Computed values

1. (001) facet of SnF4, reaction Sn(tfac)* + 3 F* → Sn vacancy + SnF3(tfac)(g) (tfac = trifluoroacetylacetonate) at a top Sn atom (originally bonded to 6 F), 1.65 nm² cell: rev-vdW-DF2//r²SCAN+rVV10 (remark: not checked against measurements) desorption energy of the etch product 3.28 eV
2. 5-fold site on the FeF3(01-12) surface, reaction Fe(acac)* + 2 F* → Fe vacancy + FeF2(acac)(g) at a top Fe atom (originally bonded to 5 F), 1.33 nm² cell: HSE06-D3(BJ)//r²SCAN+rVV10 (remark: not checked against measurements) desorption energy of the etch product 4.10 eV
3. (-111) facet of HfF4, reaction Hf(OCH3)* + 3 F* → Hf vacancy + HfF3(OCH3)(g) at a top Hf atom (originally bonded to 6 F), 1.78 nm² cell: ωB97M-V//r²SCAN+rVV10 (remark: not checked against measurements) desorption energy of the etch product 3.24 eV
4. (10-14) facet of MnCl2, reaction Mn(acnac)* + Cl* → Mn vacancy + MnCl(acnac)(g) (acnac = 4-iminopent-2-en-2-olate) at a top Mn atom (originally bonded to 5 Cl), 1.58 nm² cell: HSE06-D3(BJ)//r²SCAN+rVV10 (remark: not checked against measurements) desorption energy of the etch product 2.63 eV
5. β-ZrF4(100) with one added ZrF4 unit, reaction ZrI* + 3 F* → ZrF3I(g) at the added Zr atom (originally bonded to 6 F), 1.54 nm² cell: rev-vdW-DF2//r²SCAN+rVV10 (remark: not checked against measurements) desorption energy of the etch product 1.33 eV
6. (111) facet of BaF2, reaction Ba(CH3)2* → Ba vacancy + Ba(CH3)2(g) at a top Ba atom (originally bonded to 7 F), 1.48 nm² cell: r²SCAN+rVV10 (remark: not checked against measurements) desorption energy of the etch product 5.44 eV
7. fluorine-passivated α-Al2O3(0001) with 10.2 fluorine atoms per nm², reaction Al(Me2amd)3* → Al vacancy + Al(Me2amd)3(g) (Me2amd = N,N'-dimethylacetamidinate) at a top Al atom (originally bonded to 3 F and 3 O), in a rebuilt form of the surface, 1.37 nm² cell: HSE06-D3(BJ)//r²SCAN+rVV10 (remark: not checked against measurements; a state may be metastable; the surface has many rebuilt forms, and lower ones may exist) desorption energy of the etch product 5.93 eV
8. adsorbate-free hexagonal La2O3(0001) surface, reaction La(tfac)3* + 3 H* (on O) → La vacancy holding 3 H + La(tfac)3(g) (tfac = trifluoroacetylacetonate) at a top La atom (originally bonded to 6 O), 1.20 nm² cell: HSE06-D3(BJ)//r²SCAN+rVV10 (remark: not checked against measurements; crowded by its periodic images) desorption energy of the etch product 4.98 eV
9. (-111) facet of HfF4, reaction Hf(acac)3* + F* → Hf vacancy + HfF(acac)3(g) at a top Hf atom (originally bonded to 6 F), 1.78 nm² cell: rev-vdW-DF2//r²SCAN+rVV10 (remark: not checked against measurements; a state may be metastable) desorption energy of the etch product 2.65 eV
10. CuCl(110), reaction Cu(CO)2* + Cl* → Cu vacancy + CuCl(CO)2(g) at a top Cu atom (originally bonded to 3 Cl), 1.60 nm² cell: ωB97M-V//r²SCAN+rVV10 (remark: not checked against measurements; a state may be metastable; the whole slab distorted, so it may not be the real surface) desorption energy of the etch product 1.40 eV
11. anatase TiO2(101) after fluorination to 10.3 F nm⁻², reaction Ti(HCOO)3* + F* → Ti vacancy + TiF(HCOO)3(g) at a top Ti atom (originally bonded to 4 O and 2 F), 1.16 nm² cell: r²SCAN+rVV10 (remark: not checked against measurements) desorption energy of the etch product 3.45 eV
12. (100) facet of AgCl, reaction Ag(OCH3)* → Ag vacancy + Ag(OCH3)(g) at a top Ag atom (originally bonded to 4 Cl), 1.81 nm² cell: r²SCAN+rVV10 (remark: not checked against measurements; the whole slab distorted, so it may not be the real surface) desorption energy of the etch product 3.28 eV
13. ZnF2(110), reaction Zn(N2H4)* + 2 F* → Zn vacancy + ZnF2(N2H4)(g) at a top Zn atom (originally bonded to 5 F), 1.65 nm² cell: ωB97M-V//r²SCAN+rVV10 (remark: not checked against measurements) desorption energy of the etch product 5.06 eV
14. (10-10) facet of LaCl3, reaction La(acnac)* + 2 Cl* → La vacancy + LaCl2(acnac)(g) (acnac = 4-iminopent-2-en-2-olate) at a top La atom (originally bonded to 8 Cl), 1.96 nm² cell: ωB97M-V//r²SCAN+rVV10 (remark: not checked against measurements) desorption energy of the etch product 5.20 eV
15. 6-fold site of α-AlF3(01-12), reaction Al(CF3COO)2* + F* → Al vacancy + AlF(CF3COO)2(g) at a top Al atom (originally bonded to 6 F), 1.92 nm² cell: RPBE//r²SCAN+rVV10 (remark: not checked against measurements; a state may be metastable) desorption energy of the etch product 2.95 eV
16. fluorinated monoclinic HfO2(-111), with 18.3 F per nm², reaction Hf(SCH3)2* + 2 F* → Hf vacancy + HfF2(SCH3)2(g) at a top Hf atom (originally bonded to 6 F; already out on the surface, 6.3 Å from its lattice site), in a rebuilt form of the surface, 1.31 nm² cell: RPBE//r²SCAN+rVV10 (remark: not checked against measurements; includes a rearrangement of the surface; the surface has many rebuilt forms, and lower ones may exist; the surface is metastable, as it has a lower form) desorption energy of the etch product 0.50 eV
17. (111) facet of CdF2, reaction CdCl2* → Cd vacancy + CdCl2(g) at a top Cd atom (originally bonded to 7 F), 1.50 nm² cell: r²SCAN+rVV10 (remark: not checked against measurements) desorption energy of the etch product 4.61 eV
18. clean GeO2(110) (rutile), reaction Ge(HCOO)4* + 4 H* (on O) → Ge vacancy holding 4 H + Ge(HCOO)4(g) at a top Ge atom (originally bonded to 5 O), 1.43 nm² cell: r²SCAN+rVV10 (remark: not checked against measurements; a state may be metastable; sensitive to the slab's thickness) desorption energy of the etch product 2.76 eV
19. bare CaO(100), reaction CaCl2(py)2* + 2 H* (on O) → Ca vacancy holding 2 H + CaCl2(py)2(g) (py = pyridine) at a top Ca atom (originally bonded to 5 O), 1.37 nm² cell: rev-vdW-DF2//r²SCAN+rVV10 (remark: not checked against measurements; a state may be metastable; crowded by its periodic images) desorption energy of the etch product 2.77 eV
20. (100) surface of δ-ZnCl2, reaction ZnI* + Cl* → Zn vacancy + ZnClI(g) at a top Zn atom (originally bonded to 4 Cl), 1.82 nm² cell: ωB97M-V//r²SCAN+rVV10 (remark: not checked against measurements) desorption energy of the etch product 2.51 eV
21. adsorbate-free CoO(100), reaction CoCl2(NH3)2* + 2 H* (on O) → Co vacancy holding 2 H + CoCl2(NH3)2(g) at a top Co atom (originally bonded to 5 O), 1.42 nm² cell: RPBE//r²SCAN+rVV10 (remark: not checked against measurements; a structure isn't fully relaxed; another spin state is close in energy) desorption energy of the etch product 0.40 eV
22. 5-fold site on the ScF3(100) surface, reaction Sc(C2H5)3* → Sc vacancy + Sc(C2H5)3(g) at a top Sc atom (originally bonded to 5 F), 1.62 nm² cell: HSE06-D3(BJ)//r²SCAN+rVV10 (remark: not checked against measurements; includes a rearrangement of the surface; the vacancy's form may be peculiar to r2SCAN+rVV10) desorption energy of the etch product 4.93 eV
23. (111) facet of SrF2, reaction Sr(PMe3)* + 2 F* → Sr vacancy + SrF2(PMe3)(g) at a top Sr atom (originally bonded to 7 F), 1.29 nm² cell: RPBE//r²SCAN+rVV10 (remark: not checked against measurements) desorption energy of the etch product 4.56 eV